Relaxed structures from a DFT study of these cases:
- B on Si's site with added H near the interface of HfO2/SiO2 on Si0.75Ge0.25(001) strained to Si
- B on Si's site near the interface of HfO2/SiO2 on Si0.75Ge0.25(001) strained to Si

They can include metastable forms and reference structures, such as a clean host or a free molecule. Learned potentials proposed many of the starting structures, and made any amorphous part.

A periodic cell (BGe22H5Hf33O130Si99, charge -1, net moment 1 μB), relaxed in r2SCAN:
290
Lattice="10.8885 0 0 0 10.8885 0 1.0626 -0.3853 38.1647" pbc="T T T"
O 2.842 2.759 0.071
O 8.335 8.115 0.121
Si 4.062 3.838 0.247
Si 9.496 9.254 0.22
Si 2.049 7.064 0.3
Si 4.098 9.398 0.318
Si 1.603 1.737 0.35
Si 7.226 6.968 0.424
Si 7.511 1.769 0.499
Si 9.145 3.547 0.5
Si 0.287 8.128 1.493
Ge 2.833 0.051 1.585
Si 5.679 2.716 1.617
Si 8.525 0.029 1.657
Si 3.093 5.499 1.655
Ge 5.609 8.169 1.655
Ge 0.077 2.747 1.784
Ge 8.326 5.373 1.751
Si 4.301 1.357 3.004
Ge 1.578 4.202 3.018
Si 9.875 6.769 2.951
Si 1.523 9.51 3
Ge 7.028 9.599 3.002
Si 6.919 4.049 3.118
Si 4.346 6.807 3.138
Si 9.774 1.28 3.19
Ge 8.485 8.156 4.305
Si 5.61 -0.005 4.439
Si 8.348 2.697 4.438
Ge 2.949 2.761 4.416
Si 2.91 8.192 4.404
Si 5.646 5.407 4.487
Si 0.242 5.501 4.474
Si 0.259 10.842 4.495
Si 7.271 6.604 5.62
Si 1.581 1.378 5.829
Si 6.966 1.368 5.772
Si 9.758 4.067 5.783
Si 1.609 6.839 5.822
Si 9.737 9.518 5.8
Si 4.244 4.163 5.869
Si 4.234 9.535 5.853
H 6.347 7.522 6.564
Ge 8.307 -0.025 7.152
Si 2.935 0.058 7.194
Si 0.22 2.739 7.172
Ge 5.605 2.729 7.161
Si 8.461 5.41 7.19
Ge 11.072 8.154 7.184
Ge 3.041 5.642 7.332
Si 5.239 8.268 7.569
Si 9.7 1.377 8.524
Si 1.559 4.163 8.536
Si 4.272 1.39 8.604
Ge 6.924 4.194 8.559
B 4.246 6.837 8.625
Si 9.705 6.819 8.605
Ge 1.583 9.546 8.578
Si 6.921 9.551 8.611
Si 5.454 5.647 9.796
Si 11.012 0.005 9.906
Ge 8.308 2.736 9.936
Si 2.919 2.825 9.901
Ge 3.039 8.056 9.86
Si 8.317 8.196 9.942
Si 5.658 0.065 9.979
Si 11.079 5.463 9.952
Si 1.52 1.414 11.12
Si 6.902 6.834 11.238
Si 9.671 4.129 11.271
Si 4.29 4.193 11.3
Si 1.547 6.839 11.309
Si 4.322 9.538 11.256
Si 9.657 9.564 11.344
Si 6.971 1.39 11.414
Ge 2.912 0.095 12.477
Ge 11.027 2.677 12.539
Ge 8.268 5.489 12.648
Si 5.616 2.794 12.733
Si 2.94 5.553 12.694
Ge 5.654 8.211 12.738
Si 11.06 8.198 12.662
Si 8.306 0.003 12.796
Ge 1.531 4.093 13.886
Si 1.6 9.609 13.873
Si 4.244 1.352 14.023
Si 9.684 6.862 14.039
Si 9.74 1.34 14.066
Si 6.945 4.129 14.152
Si 4.206 6.928 14.178
Ge 7.003 9.547 14.343
Si 2.611 2.51 15.214
Si 10.865 5.235 15.205
Si 0.515 0.195 15.301
Si 8.673 2.993 15.306
Si 3.23 8.79 15.337
Si 5.812 5.783 15.442
Si 5.016 10.452 15.371
Si 8.22 7.851 15.613
O 1.546 1.387 15.757
O 9.773 4.126 15.807
O 7.025 6.78 15.909
H 0.728 5.868 16.313
O 3.069 3.293 16.571
O 8.136 2.219 16.653
O 11.161 10.268 16.72
H 5.237 0.009 16.78
O 2.454 8.668 16.822
O 5.106 5.407 16.873
O 8.885 8.075 17.117
Si 1.253 9.374 17.671
Si 2.586 3.38 18.106
O 6.455 3.549 18.103
Si 7.846 2.72 18.156
O 1.058 3.973 18.221
O 10.019 5.912 18.18
Si 5.295 4.66 18.277
Si 9.772 7.505 18.35
O 11.202 8.259 18.384
O 9.216 3.464 18.658
O 2.674 1.909 18.752
O 3.807 4.226 18.796
Si 10.495 4.484 18.795
O 1.939 10.265 18.845
O 7.465 1.489 19.114
O 5.921 5.592 19.456
Si 2.052 0.759 19.677
O 8.994 7.746 19.793
O 11.442 1.283 20.055
O 6.662 10.071 20.145
Si 7.527 0.548 20.408
O 10.728 4.714 20.375
O 9.118 0.248 20.622
O 2.914 0.57 21.033
Si 6.378 5.186 20.956
Si 10.384 1.029 21.22
O 7.825 4.533 21.233
Si 9.191 7.987 21.384
Hf 5.998 8.791 21.462
O 5.282 4.15 21.596
O 6.377 6.653 21.676
O 7.061 1.218 21.798
O 3.249 5.752 21.825
O 10.358 8.947 21.762
Hf 9.715 4.46 21.975
O 10.024 2.411 22.071
O 4.148 8.225 22.055
O 9.319 6.574 22.238
O 7.849 8.564 22.217
O 2.846 3.136 22.327
Si 3.886 4.358 22.349
O 1.547 7.691 22.315
O 11.046 0.276 22.499
Si 3.011 7.177 22.534
O 5.395 10.266 22.733
Hf 3.141 1.025 22.936
O 11.288 4.805 23.305
Hf 0.691 9.229 23.288
Hf 7.578 6.624 23.49
O 2.585 9.949 23.451
Hf 6.575 0.843 23.685
O 4.896 1.945 23.74
O 1.59 1.805 23.895
O 3.838 4.591 24.008
O 6.467 4.995 23.98
Hf 10.433 1.532 24.118
O 8.856 4.855 24.113
O 8.405 1.969 24.167
O 3.343 7.196 24.209
O 5.878 7.602 24.209
Hf 1.843 3.819 24.33
Hf 4.44 9.183 24.283
O 11.46 7.82 24.823
Hf 10.427 6.023 24.89
O 8.727 7.441 24.947
O 10.635 10.593 24.895
O 6.223 10.137 25.046
Hf 5.038 5.91 25.145
O 3.719 0.322 25.222
Hf 7.502 3.596 25.171
O 10.999 3.063 25.419
O 1.378 5.47 25.624
O 6.577 1.66 25.701
Hf 4.539 2.183 25.878
O 2.716 3 26.057
O 5.586 3.998 26.091
Hf 2.156 7.305 26.169
O 3.716 8.759 26.189
O 6.701 6.257 26.485
O 3.758 6.009 26.667
O 8.605 9.757 26.682
O 9.79 5.984 26.767
Hf 6.82 -0.256 26.911
Hf 8.3 7.571 26.942
Hf 10.524 10.406 26.95
O 1.459 0.761 27.008
O 1.282 9.106 27.03
O 7.997 3.742 27.064
Hf 3.023 10.459 27.066
O 9.927 1.438 27.193
Hf 0.942 2.701 27.317
O 4.694 0.877 27.512
O 6.493 8.806 27.713
Hf 6.512 4.9 28.052
O 1.947 6.891 28.231
O 9.973 7.931 28.181
O 7.269 1.121 28.346
O 10.392 3.901 28.358
Hf 8.88 2.481 28.538
O 2.244 3.778 28.477
O 4.908 3.655 28.616
Hf 3.381 5.458 28.654
O 8.025 6.157 28.707
Hf 9.957 5.84 28.912
O 5.226 6.376 29.004
O 2.774 9.708 29.029
O 10.623 10.32 29.032
Hf 0.835 8.496 29.14
Hf 5.602 1.866 29.367
O 0.929 1.854 29.503
Hf 5.767 8.315 29.546
O 7.304 3.455 29.563
O 5.417 10.475 29.821
O 3.731 1.494 30.051
O 11.072 6.919 30.27
O 9.284 1.865 30.428
Hf 2.361 2.956 30.36
O 2.91 5.095 30.539
O 7.383 8.18 30.522
Hf 10.905 0.475 30.744
Hf 3.613 10.35 30.683
O 9.542 4.651 30.893
O 4.406 8.456 31.042
O 0.918 9.344 31.047
O 5.852 2.493 31.396
Hf 7.933 3.229 31.557
O 1.949 0.84 31.758
O 1.057 3.671 31.809
Si 10.578 4.486 32.115
Si 7.714 8.383 32.091
O 3.505 3.363 32.23
O 7.076 4.913 32.23
Hf 11.169 7.853 32.311
O 9.883 0.075 32.428
O 2.397 7.194 32.413
O 9.175 7.824 32.352
O 7.466 9.933 32.452
Hf 2.516 5.166 32.624
Si 4.835 2.584 32.677
O 7.807 1.683 32.773
O 11.237 5.796 32.78
O 6.504 7.573 32.911
O 3.211 9.819 32.851
O 4.264 1.094 33.027
Si 8.409 0.225 33.074
Si 2.749 0.458 33.149
O 4.728 5.926 33.095
Hf 4.056 7.933 33.121
O 9.755 3.567 33.209
Si 6.378 5.92 33.252
O 5.445 3.296 34.01
O 11.194 8.703 34.095
O 1.927 0.758 34.465
O 2.447 5.176 34.579
O 8.261 0.036 34.691
O 7.187 5.82 34.662
Si 9.98 3.409 34.879
O 3.415 7.591 34.966
O 11.511 2.861 35.2
O 8.786 2.475 35.396
O 9.636 4.889 35.412
O 9.262 7.444 35.391
O 3.491 2.516 35.472
Si 5.119 2.77 35.544
Si 10.758 8.117 35.533
Si 1.958 1.937 35.596
Si 8.49 6.038 35.628
Si 2.446 6.426 35.608
Si 7.809 1.206 35.715
O 6.197 1.532 35.657
O 11.823 6.948 35.871
O 5.458 3.757 36.793
O 10.823 9.188 36.776
O 1.863 1.247 37.052
O 2.873 5.861 37.066
O 7.88 5.962 37.125
O 8.149 0.733 37.206
H 10.695 3.58 37.334
H 5.82 9.612 37.29
O 4.074 7.904 37.956

A periodic cell (BGe22H5Hf33O130Si99, charge -1, net moment 1 μB), relaxed in r2SCAN:
290
Lattice="10.8885 0 0 0 10.8885 0 1.0626 -0.3853 38.1647" pbc="T T T"
O 2.858 2.791 0.048
O 8.33 8.154 0.107
Si 4.058 3.897 0.221
Si 9.491 9.294 0.207
Si 1.617 1.771 0.337
Si 2.03 7.095 0.3
Si 4.101 9.417 0.298
Si 7.233 6.997 0.419
Si 7.515 1.827 0.497
Si 9.161 3.591 0.497
Si 0.276 8.171 1.49
Ge 2.855 0.089 1.561
Si 8.523 0.071 1.641
Si 5.693 2.824 1.594
Si 3.077 5.529 1.649
Ge 5.61 8.195 1.643
Ge 0.089 2.776 1.774
Ge 8.346 5.417 1.754
Si 4.316 1.447 2.941
Ge 1.571 4.232 3.02
Si 9.876 6.815 2.965
Si 1.539 9.545 2.979
Ge 7.036 9.631 2.982
Si 6.93 4.123 3.138
Si 4.347 6.824 3.122
Si 9.779 1.313 3.179
Ge 8.45 8.177 4.329
Si 5.626 0.091 4.354
Si 8.355 2.736 4.431
Ge 2.957 2.787 4.399
Si 2.913 8.208 4.385
Si 0.271 -0.025 4.477
Si 0.248 5.539 4.478
Si 5.652 5.484 4.529
Si 4.287 9.61 5.719
Si 1.599 1.386 5.815
Si 6.986 1.388 5.759
Si 9.738 4.12 5.789
Si 7.086 6.849 5.778
Si 1.636 6.85 5.835
Si 9.756 9.534 5.783
Si 4.254 4.173 5.862
Si 5.838 8.402 6.939
Ge 8.379 0.033 7.14
Si 2.957 0.034 7.176
Ge 5.612 2.727 7.151
Si 0.221 2.759 7.163
Si 8.387 5.478 7.182
Ge 11.074 8.152 7.177
Ge 3.011 5.582 7.35
H 4.909 7.351 8.094
Si 9.752 1.394 8.533
Si 1.551 4.124 8.548
Si 4.284 1.371 8.587
Ge 6.929 4.173 8.565
Si 9.714 6.799 8.601
Ge 1.615 9.506 8.568
Si 7.03 9.571 8.557
B 4.133 6.614 8.795
Si 5.66 0.006 9.934
Si 11.041 -0.028 9.899
Ge 8.319 2.713 9.937
Si 2.922 2.778 9.908
Si 5.437 5.52 9.886
Ge 3.021 7.991 9.89
Si 8.323 8.163 9.941
Si 11.075 5.434 9.956
Si 1.532 1.37 11.133
Si 6.899 6.794 11.238
Si 4.332 9.488 11.241
Si 9.673 4.099 11.281
Si 1.537 6.797 11.33
Si 9.67 9.527 11.34
Si 6.976 1.33 11.387
Si 4.288 4.091 11.361
Ge 2.934 0.051 12.48
Ge 11.033 2.641 12.542
Si 2.941 5.504 12.703
Ge 8.273 5.459 12.656
Ge 5.657 8.171 12.737
Si 11.061 8.161 12.678
Si 8.313 -0.039 12.788
Si 5.629 2.703 12.76
Ge 1.533 4.049 13.897
Si 1.615 9.569 13.877
Si 4.255 1.288 14.055
Si 9.743 1.3 14.064
Si 9.69 6.824 14.052
Si 6.952 4.081 14.151
Si 4.208 6.885 14.178
Ge 7.007 9.503 14.34
Si 2.616 2.467 15.222
Si 10.872 5.195 15.216
Si 0.521 0.156 15.298
Si 8.681 2.954 15.311
Si 3.233 8.74 15.348
Si 5.814 5.739 15.439
Si 5.024 10.389 15.394
Si 8.221 7.81 15.614
O 1.544 1.352 15.764
O 9.779 4.086 15.815
O 7.03 6.733 15.907
H 0.737 5.827 16.323
O 3.07 3.259 16.576
O 8.144 2.182 16.659
O 11.162 10.226 16.714
H 5.253 -0.062 16.804
O 2.453 8.625 16.832
O 5.098 5.377 16.869
O 8.879 8.045 17.119
Si 1.252 9.339 17.674
Si 2.587 3.351 18.11
O 6.464 3.534 18.09
Si 7.848 2.696 18.156
O 1.061 3.947 18.227
O 10.014 5.884 18.179
Si 5.296 4.635 18.273
Si 9.767 7.476 18.352
O 11.198 8.229 18.389
O 9.219 3.435 18.664
O 2.672 1.88 18.755
O 3.811 4.195 18.797
Si 10.496 4.459 18.798
O 1.934 10.238 18.846
O 7.451 1.473 19.118
O 5.919 5.57 19.451
Si 2.046 0.732 19.678
O 8.988 7.722 19.794
O 11.435 1.259 20.052
O 6.654 10.055 20.147
Si 7.519 0.532 20.41
O 10.726 4.697 20.377
O 9.11 0.234 20.622
O 2.903 0.548 21.038
Si 6.373 5.173 20.954
Si 10.377 1.015 21.219
O 7.82 4.521 21.234
Si 9.186 7.973 21.382
Hf 5.99 8.778 21.466
O 5.276 4.138 21.596
O 6.37 6.641 21.672
O 7.053 1.205 21.799
O 3.242 5.741 21.825
O 10.353 8.935 21.757
Hf 9.709 4.447 21.975
O 4.137 8.215 22.049
O 10.018 2.398 22.068
O 9.316 6.562 22.24
O 7.845 8.549 22.215
O 2.84 3.125 22.326
Si 3.879 4.347 22.348
O 1.538 7.678 22.316
O 11.037 0.264 22.5
Si 3.003 7.167 22.532
O 5.387 10.256 22.733
Hf 3.132 1.015 22.939
O 11.28 4.796 23.303
Hf 0.682 9.218 23.287
Hf 7.572 6.615 23.487
O 2.576 9.937 23.453
Hf 6.567 0.834 23.686
O 4.89 1.938 23.737
O 1.581 1.797 23.894
O 3.831 4.581 24.008
O 6.459 4.988 23.978
Hf 10.425 1.524 24.118
O 8.849 4.847 24.113
O 8.398 1.962 24.165
O 3.336 7.188 24.207
O 5.87 7.595 24.201
Hf 1.835 3.811 24.329
Hf 4.431 9.175 24.282
O 11.451 7.813 24.823
Hf 10.419 6.017 24.888
O 8.719 7.436 24.942
O 10.627 10.586 24.896
O 6.211 10.131 25.049
Hf 5.03 5.905 25.142
O 3.708 0.319 25.217
Hf 7.494 3.589 25.169
O 10.991 3.057 25.418
O 1.37 5.464 25.622
O 6.569 1.656 25.7
Hf 4.531 2.181 25.873
O 2.708 2.995 26.057
O 5.578 3.994 26.09
Hf 2.147 7.3 26.168
O 3.707 8.755 26.187
O 6.691 6.258 26.481
O 3.75 6.006 26.666
O 8.594 9.757 26.679
O 9.783 5.984 26.764
Hf 6.809 -0.256 26.912
Hf 8.291 7.572 26.937
O 1.448 0.759 27.007
O 1.274 9.106 27.027
Hf 10.513 10.404 26.951
O 7.989 3.744 27.061
Hf 3.013 10.457 27.061
O 9.917 1.437 27.192
Hf 0.934 2.7 27.317
O 4.684 0.877 27.508
O 6.484 8.806 27.712
Hf 6.504 4.903 28.049
O 1.939 6.89 28.228
O 9.967 7.936 28.173
O 7.26 1.123 28.345
O 10.384 3.902 28.355
Hf 8.871 2.483 28.535
O 2.236 3.779 28.475
O 4.9 3.66 28.616
Hf 3.375 5.459 28.654
O 8.018 6.162 28.703
Hf 9.95 5.843 28.908
O 5.22 6.378 29.004
O 2.766 9.709 29.025
O 10.613 10.322 29.033
Hf 0.828 8.5 29.137
Hf 5.593 1.87 29.363
O 0.92 1.856 29.502
Hf 5.761 8.318 29.546
O 7.297 3.461 29.558
O 5.407 10.478 29.818
O 3.723 1.498 30.048
O 11.063 6.925 30.266
O 9.275 1.871 30.427
Hf 2.351 2.96 30.359
O 2.899 5.101 30.537
O 7.377 8.196 30.523
Hf 10.896 0.479 30.745
Hf 3.603 10.354 30.678
O 9.536 4.659 30.885
O 4.397 8.461 31.039
O 0.913 9.351 31.044
O 5.844 2.501 31.389
Hf 7.925 3.238 31.554
O 1.942 0.847 31.755
O 1.048 3.676 31.807
Si 10.57 4.494 32.108
Si 7.708 8.394 32.093
O 3.495 3.37 32.226
O 7.071 4.924 32.227
Hf 11.163 7.86 32.307
O 9.875 0.088 32.433
O 2.39 7.201 32.411
O 9.169 7.831 32.351
O 7.461 9.942 32.464
Hf 2.508 5.173 32.624
Si 4.828 2.592 32.67
O 7.796 1.694 32.772
O 11.23 5.803 32.774
O 3.205 9.828 32.849
O 6.496 7.582 32.908
O 4.26 1.103 33.024
Si 8.401 0.239 33.08
Si 2.744 0.467 33.146
O 4.722 5.935 33.095
Hf 4.05 7.941 33.118
O 9.743 3.579 33.201
Si 6.372 5.929 33.25
O 5.441 3.313 33.995
O 11.19 8.72 34.086
O 1.922 0.773 34.462
O 2.438 5.193 34.579
O 8.249 0.061 34.7
O 7.184 5.834 34.659
Si 9.973 3.429 34.871
O 3.408 7.606 34.964
O 11.503 2.878 35.19
O 8.775 2.503 35.394
O 9.638 4.912 35.399
O 9.255 7.467 35.384
O 3.482 2.544 35.455
Si 5.109 2.802 35.532
Si 10.752 8.139 35.525
Si 1.953 1.959 35.586
Si 8.489 6.057 35.622
Si 2.436 6.444 35.607
Si 7.797 1.237 35.718
O 6.185 1.566 35.661
O 11.813 6.969 35.865
O 5.442 3.812 36.763
O 10.821 9.217 36.762
O 1.865 1.277 37.046
O 2.858 5.885 37.068
O 7.89 5.978 37.123
O 8.134 0.779 37.214
H 10.707 3.636 37.333
H 5.819 9.614 37.26
O 4.06 7.931 37.956

A periodic cell (BGe22H5Hf33O130Si99), relaxed in r2SCAN:
290
Lattice="10.8885 0 0 0 10.8885 0 1.0626 -0.3853 38.1647" pbc="T T T"
O 2.828 2.783 0.085
O 8.292 8.149 0.131
Si 4.038 3.874 0.232
Si 9.462 9.28 0.209
Si 1.583 1.763 0.335
Si 1.98 7.073 0.307
Si 4.05 9.409 0.297
Si 7.192 6.99 0.409
Si 7.489 1.812 0.497
Si 9.129 3.584 0.496
Si 0.219 8.146 1.517
Ge 2.814 0.081 1.563
Si 8.5 0.06 1.644
Si 5.662 2.78 1.621
Si 3.06 5.521 1.645
Ge 5.57 8.189 1.635
Ge 8.291 5.403 1.746
Ge 0.055 2.766 1.771
Si 4.279 1.397 2.969
Ge 1.546 4.225 3.002
Si 9.783 6.804 2.991
Si 1.501 9.536 2.974
Ge 7.002 9.622 2.977
Si 6.903 4.1 3.141
Si 4.321 6.818 3.121
Si 9.753 1.304 3.179
Si 5.596 0.041 4.389
Si 8.333 2.722 4.433
Ge 2.923 2.776 4.389
Si 0.197 5.519 4.446
Si 2.89 8.216 4.371
Ge 8.359 8.164 4.38
Si 0.241 -0.033 4.476
Si 5.639 5.479 4.519
Si 1.573 1.387 5.803
Si 6.958 1.378 5.757
Si 9.723 4.108 5.781
Si 4.232 4.171 5.828
Si 1.562 6.868 5.766
Si 4.267 9.543 5.784
Si 9.715 9.534 5.775
Si 6.975 6.847 5.867
Ge 8.321 -0.004 7.144
Ge 5.58 2.727 7.139
Si 2.946 0.052 7.158
Si 0.215 2.761 7.163
Si 8.399 5.495 7.166
Ge 2.981 5.64 7.239
Si 5.502 8.113 7.248
Ge 11.053 8.166 7.161
B 4.151 7.001 8.351
Si 9.75 1.352 8.515
Ge 7.037 4.076 8.518
Si 1.578 4.159 8.527
Ge 1.588 9.546 8.539
Si 6.952 9.5 8.543
Si 4.286 1.364 8.585
Si 9.727 6.801 8.596
H 4.883 6.133 9.035
Ge 3.061 8.075 9.795
Si 5.687 0.018 9.93
Si 11.052 -0.016 9.902
Si 2.937 2.792 9.882
Si 11.102 5.445 9.944
Si 8.36 8.193 9.922
Ge 8.386 2.668 9.959
Si 5.789 5.315 10.096
Si 1.553 1.388 11.126
Si 4.357 9.512 11.227
Si 9.715 4.105 11.28
Si 1.611 6.813 11.263
Si 7.018 6.86 11.318
Si 9.702 9.537 11.344
Si 7.004 1.323 11.393
Si 4.283 4.065 11.391
Ge 2.958 0.064 12.473
Ge 11.063 2.647 12.548
Si 11.126 8.165 12.642
Ge 8.345 5.449 12.703
Si 2.971 5.536 12.697
Ge 5.664 8.196 12.747
Si 8.341 -0.039 12.796
Si 5.67 2.697 12.776
Ge 1.571 4.062 13.885
Si 1.644 9.582 13.869
Si 4.278 1.288 14.059
Si 9.769 1.307 14.064
Si 9.768 6.842 14.06
Si 6.982 4.082 14.169
Si 4.238 6.898 14.186
Ge 7.037 9.511 14.349
Si 2.645 2.481 15.223
Si 10.924 5.199 15.23
Si 0.544 0.161 15.295
Si 8.716 2.952 15.326
Si 5.844 5.747 15.447
Si 3.254 8.755 15.352
Si 5.054 10.397 15.403
Si 8.267 7.819 15.615
O 1.566 1.363 15.737
O 9.818 4.091 15.798
O 7.082 6.728 15.869
H 0.797 5.814 16.337
O 3.081 3.275 16.573
O 8.187 2.175 16.665
O 11.187 10.232 16.704
H 5.285 -0.046 16.808
O 2.471 8.636 16.823
O 5.121 5.411 16.871
O 8.908 8.053 17.114
Si 1.274 9.351 17.68
O 6.489 3.55 18.031
Si 2.604 3.361 18.117
Si 7.867 2.706 18.161
O 1.079 3.96 18.227
O 10.041 5.892 18.164
Si 5.323 4.644 18.272
Si 9.791 7.481 18.361
O 11.221 8.237 18.381
O 2.688 1.886 18.747
O 9.237 3.45 18.654
O 3.837 4.202 18.784
Si 10.514 4.472 18.809
O 1.958 10.254 18.836
O 7.444 1.5 19.127
O 5.953 5.564 19.448
Si 2.065 0.743 19.687
O 9.006 7.726 19.789
O 0.563 1.265 20.05
O 6.662 10.067 20.143
Si 7.527 0.543 20.414
O 10.738 4.715 20.381
O 9.123 0.252 20.599
O 2.924 0.556 21.038
Si 6.389 5.179 20.963
Si 10.387 1.024 21.216
O 7.834 4.521 21.234
Si 9.198 7.981 21.383
Hf 5.998 8.793 21.473
O 5.285 4.147 21.594
O 6.384 6.651 21.667
O 10.369 8.944 21.742
O 7.071 1.207 21.806
O 3.252 5.746 21.823
Hf 9.72 4.455 21.987
O 4.146 8.22 22.039
O 10.029 2.408 22.061
O 9.323 6.57 22.236
O 7.858 8.563 22.211
O 2.853 3.129 22.324
O 1.548 7.685 22.311
Si 3.89 4.354 22.351
O 11.039 0.27 22.498
Si 3.013 7.174 22.529
O 5.391 10.268 22.737
Hf 3.146 1.023 22.948
O 11.292 4.804 23.305
Hf 0.691 9.223 23.284
O 2.582 9.943 23.45
Hf 7.581 6.627 23.491
Hf 6.577 0.841 23.696
O 4.901 1.948 23.743
O 1.588 1.804 23.892
O 3.839 4.589 24.009
O 6.469 5 23.978
Hf 10.433 1.529 24.119
O 8.859 4.854 24.108
O 8.406 1.972 24.166
O 3.346 7.197 24.205
O 5.879 7.607 24.197
Hf 1.844 3.818 24.334
Hf 4.436 9.184 24.287
O 11.46 7.818 24.82
Hf 10.427 6.022 24.894
O 8.728 7.442 24.946
O 10.633 10.592 24.895
Hf 5.037 5.914 25.143
O 6.216 10.139 25.053
O 3.712 0.327 25.216
Hf 7.501 3.597 25.172
O 10.997 3.063 25.418
O 1.378 5.47 25.626
O 6.578 1.663 25.705
Hf 4.539 2.189 25.88
O 2.714 3.001 26.059
O 5.585 4.002 26.088
Hf 2.153 7.307 26.171
O 3.712 8.762 26.189
O 6.696 6.264 26.482
O 3.757 6.013 26.667
O 8.599 9.76 26.681
O 9.787 5.986 26.768
Hf 6.815 -0.254 26.918
Hf 8.295 7.577 26.943
O 1.452 0.766 27.009
O 1.277 9.11 27.028
Hf 10.518 10.41 26.95
O 7.993 3.748 27.064
Hf 3.016 10.464 27.064
O 9.92 1.443 27.193
Hf 0.935 2.705 27.318
O 4.687 0.88 27.511
O 6.49 8.807 27.718
Hf 6.506 4.907 28.051
O 1.94 6.893 28.23
O 9.97 7.936 28.179
O 7.261 1.124 28.351
O 10.385 3.904 28.36
Hf 8.872 2.486 28.538
O 2.237 3.78 28.479
O 4.901 3.659 28.612
Hf 3.375 5.461 28.654
O 8.019 6.164 28.706
Hf 9.951 5.845 28.912
O 5.22 6.379 29.007
O 2.766 9.711 29.026
O 10.615 10.324 29.033
Hf 0.829 8.502 29.138
Hf 5.592 1.871 29.365
O 0.917 1.858 29.506
Hf 5.759 8.319 29.549
O 7.294 3.461 29.562
O 5.404 10.477 29.82
O 3.722 1.5 30.054
O 11.063 6.929 30.274
O 9.271 1.871 30.432
Hf 2.349 2.96 30.361
O 2.897 5.104 30.54
O 7.374 8.196 30.527
Hf 10.893 0.481 30.745
Hf 3.6 10.354 30.68
O 9.531 4.659 30.893
O 4.395 8.462 31.048
O 0.912 9.353 31.047
O 5.843 2.498 31.397
Hf 7.921 3.236 31.554
O 1.94 0.85 31.759
O 1.046 3.68 31.813
Si 10.567 4.496 32.114
Si 7.702 8.395 32.097
O 3.493 3.372 32.23
O 7.064 4.921 32.229
Hf 11.155 7.862 32.304
O 9.873 0.085 32.436
O 2.383 7.205 32.42
O 9.163 7.833 32.361
O 7.454 9.943 32.469
Hf 2.505 5.176 32.62
Si 4.824 2.594 32.673
O 7.797 1.697 32.785
O 11.225 5.806 32.781
O 6.489 7.582 32.912
O 3.203 9.83 32.858
O 4.254 1.109 33.042
Si 8.399 0.237 33.08
Si 2.74 0.469 33.149
O 4.712 5.935 33.096
Hf 4.044 7.944 33.12
O 9.742 3.58 33.211
Si 6.363 5.929 33.245
O 5.43 3.314 34.006
O 11.183 8.716 34.093
O 1.914 0.776 34.465
O 2.429 5.185 34.582
O 8.251 0.056 34.704
O 7.171 5.829 34.659
Si 9.964 3.427 34.874
O 3.405 7.598 34.976
O 11.493 2.879 35.209
O 8.772 2.499 35.413
O 9.625 4.907 35.415
O 9.244 7.462 35.398
O 3.474 2.538 35.482
Si 5.101 2.792 35.535
Si 10.743 8.131 35.525
Si 1.942 1.958 35.586
Si 8.475 6.052 35.617
Si 2.426 6.437 35.604
Si 7.791 1.231 35.714
O 6.178 1.557 35.665
O 11.806 6.966 35.88
O 5.436 3.785 36.787
O 10.802 9.204 36.775
O 1.844 1.269 37.049
O 2.834 5.87 37.075
O 7.862 5.974 37.119
O 8.111 0.769 37.219
H 10.688 3.631 37.341
H 5.76 9.595 37.252
O 3.984 7.937 37.99
